First-principles data

According to DFT (r2SCAN), Ti2Co4GaAl [P4/mmm, no. 123] has a magnetization M of 0.00 Bohr magnetons per atom.

At the DFT (r2SCAN) level, Sc4Pd2PtAg [R-3m, no. 166] shows an ε″ (interband, 0.5 eV) of 77, an ε″ (interband, 0.75 eV) of 24, an ε″ (interband, 1 eV) of 15, an ε″ (interband, 1.25 eV) of 13, an ε″ (interband, 1.5 eV) of 8.3 and an ε″ (interband, 2 eV) of 5.6.

According to r2SCAN+rVV10 shifted to the HSE06 gap, PaAsS4 [C2, no. 5] has a n_∞ of 2.79, an ε_inf of 7.79, a RI at 589 nm of 3.13, a long-wavelength birefringence of 0.588, a birefringence value (Δn) at λ = 589 nm of 0.833 and a direct-transition absorption onset at α = 1 × 10⁴ cm⁻¹ of 2.28 eV.

According to DFT (r2SCAN), Hf4CuSnC2 [P-6m2, no. 187] has a V_zz at the Cu nucleus of -5.93 ×10²¹ V/m², an EFG asymmetry parameter η at the Cu site of 0.00, a Cu quadrupolar coupling constant C_Q (absolute value) of 31.5 MHz, a highest-frequency Cu NQR line of 15.8 MHz, a V_zz at the Sn nucleus of -28.2 ×10²¹ V/m² and an EFG asymmetry parameter η at the Sn site of 0.00.

At the DFT (r2SCAN) level, Zr3InS [Cmcm, no. 63] shows a N(E_F) of 0.58 per eV per atom.

According to DFT (r2SCAN), MgRhBi2 [P-3m1] has a mean Bader charge on magnesium atoms of 1.53 e, a mean Bader charge on rhodium atoms of -0.93 e and a mean Bader charge on bismuth atoms of -0.30 e.

According to DFT (r2SCAN), the Mössbauer hyperfine parameters of 119Sn in Ca3Sn2O7 [Cmc21, no. 36] has an isomer shift at Sn nuclei (CaSnO3 or SnO2 standard) of 0.12 mm/s, a Mössbauer quadrupole splitting of tin of 0.46 mm/s, a V_zz at the Sn nucleus of -5.53 ×10²¹ V/m² and an EFG asymmetry parameter η at the Sn site of 0.07.

According to DFT (r2SCAN), HfRh3Ga2 [P-3m1, no. 164] has a reflectance trough wavelength of 470 nm and a reflectance at the dip of 39 %.

According to r2SCAN+rVV10, UH4I5 [I4, no. 79] has a mean Bader charge on uranium atoms of 1.96 e, a mean Bader charge on hydrogen atoms of -0.01 e and a mean Bader charge on iodine atoms of -0.39 e.

According to DFT (r2SCAN), Sc2ZnSn [P4/mmm] has a plasma energy ħω_p of 3.96 eV, a Fermi velocity v_F (rms) of 4.59 ×10⁵ m/s, a product of electrical resistivity ρ and carrier mean free path λ of 17.0 ×10⁻¹⁶ Ω m², a ħω_p,min of 3.53 eV, a largest principal value of ω_p of 4.16 eV and an electrical resistivity times electron mean free path (ρ·λ) for transport along the best axis of 15.6 ×10⁻¹⁶ Ω m².

At the DFT (r2SCAN) level, Y3Rh2AuZn3 [P-62m, no. 189] shows a reflectance trough wavelength of 530 nm and a reflectance at the dip of 51 %.

At the DFT (r2SCAN) level, SrNiZn11 [C2/m, no. 12] shows a σ_abs/V for a small spherical nanoparticle in water at λ = 400–700 nm of 11 μm²/μm³ and a σ_abs/V for a small spherical nanoparticle in water at λ = 700–1350 nm of 3.5 μm²/μm³.